monoclinic LiScSiO$_{4}$ in C2/m was studied in r2SCAN, where its formation energy equals -3.0 eV per atom.